Simulation summary

Calculations on Zn2Si33C35 in P1 (middle pair) with r2SCAN yield a total spin magnetic moment of the cell of 3.903 μB, a maximum atom-resolved spin moment of 0.319 μB and a binding energy Eb of the defect pair (negative for attraction) of -0.171 eV.
Calculations on the Sn_As defect (site 2 of 2) in tetragonal Ti3Ni4As4 in I-42m, #121 (1 in 12) with r²SCAN+rVV10 yield a total spin magnetic moment of the cell of 1 μB and a maximum atom-resolved spin moment of 0.195 μB.
Calculations on a neutral Rh vacancy in Fe5Rh in P-3m1 (36-atom cell) with PBEsol (remark: doubtful) yield a total spin magnetic moment of the cell of 79.59 μB.
With PBEsol, we obtain for the Se_I defect (site 1 of 2) in rhombohedral ordered Rb0.5K0.5SrI3 in R3, #146 (1 in 18) a total spin magnetic moment of the cell of 1 μB and a maximum atom-resolved spin moment of 0.680 μB.